Calculated properties

Crystal, Symmetry, System, Theory, Remark, Result
tetragonal intermetallic PtAuCuIn, "I4̄m2, No. 119", "(100) slab, 9.9 Å slab", DFT (PBEsol), -, specific surface energy 1.43 J/m^2
tetragonal Cs₂CdGeTe₄, "I4̄2m, No. 121", "(100) slab, 4.5 Å slab", HISS+SOC, doubtful: it includes the strain energy of another functional's geometry, specific surface energy 0.18 J/m^2
tetragonal lithium strontium ruthenium oxide LiSr₂RuO₆, "I4/m, No. 87", "(100) slab, 10.9 Å slab", hybrid DFT (HSE06), doubtful, E_vac − E_CBM 5.53 eV
orthorhombic InGa₂P₂Sb, "Imm2, No. 44", "(010) slab, 4.1 Å slab", r²SCAN+rVV10, -, calculated direct band gap 0.695 eV
Ca2SCl2, R-3m, -, TASK, doubtful, orientationally averaged effective hole mass (harmonic average) 1.210 mₑ
SiO2, -, "(10-11) film, about 14 Å thick", DFT (PBEsol), -, lattice parameter a 4.949 Å; length of lattice vector b 13.86 Å; average nearest-neighbor distance ⟨d_NN⟩ 1.597 Å; height difference Δz between the highest and lowest atoms 12.23 Å
rhombohedral potassium rhodium fluoride KRhF₆, "R3̄m, No. 166", "(112̄0) slab, 7.5 Å slab", hybrid DFT (HSE06), -, largest local spin magnetic moment μ_spin 1.370 μ_B
Ba3LaSn2O9, P-3m1, "In substituting for Sn, 1 in 4", vdW-DF2, doubtful: it includes the strain energy of another functional's geometry, ΔE_sub 2.13 eV